DFT results

Within r²SCAN, Mo_i diffusion in θ-Al2O3 [C2/m] (path: the lowest for long-range travel along one line, charge +2) (remark: a rival form or path lies close; the supercell may bias an open shell's anisotropy; it may have changed its form; not checked against measurements) is found to have a hopping barrier for (001) biaxial strain of -2% of 1.900 eV.
Within r²SCAN, Pt_i diffusion in CuAu-type InGaAs2 (an ordered alloy, path: the lowest for long-range travel, charge 0) (remark: a rival form or path lies close; it may have changed its form; not checked against measurements) is found to have a hopping barrier for (001) biaxial strain of -2% of 0.592 eV, a hopping barrier for (001) biaxial strain of +2% of 0.762 eV and a diffusion barrier for the most favourable orientation under uniaxial loading along [100] of the tetragonal unit cell, strain -1% of 0.650 eV.